First-principles data

Formula & Space group & System & Method & Result \\
\hline
monoclinic Sr$_2$CP$_2$ClBr & Cm & - & HSE06 & theoretical band gap 2.23 eV \\
cubic LiNbCu$_4$ & F-43m & - & r2SCAN & density 7.477 g/cm³; mean distance to the nearest neighbour 2.538 Å; lattice constant a 6.801 Å; mean distance from the Li site to its 16 nearest neighbours 2.850 Å \\
orthorhombic B$_2$NP & Pmc2$_1$ & - & r2SCAN & volume 8.7 Å³ per atom \\
cubic rubidium hexafluorotantalate & Fm-3m & - & SevenNet-l3i5 (machine-learned potential) & energy of formation -3.30 eV per atom \\
hexagonal WVC$_2$ & P-6 & - & r2SCAN & resistivity from phonons at 300 K (in the basal plane) 40.90 μΩ cm; resistivity from phonons at 300 K (along c) 98.18 μΩ cm; electron-phonon coupling constant λ 0.587; electrons' mean free path at 300 K 3.698 nm \\
eta-AuSn$_4$ & Ccce & +1.6% uniaxial deformation along [001], cell otherwise fixed & HSE06 & density of states within about 0.2 eV of the Fermi level 0.399 states/eV per atom; energy relative to the unstrained cell 1.771 meV/atom; uniaxial stress, positive in tension 1.425 GPa \\
tetragonal BaIr$_2$BP & I4mm & - & r2SCAN+D3(BJ)-ATM & energy of formation -0.81 eV per atom \\
tetragonal Sc$_3$MoRu$_4$ & P4/mmm & - & SevenNet-0 (machine-learned potential) & bulk modulus 182 GPa \\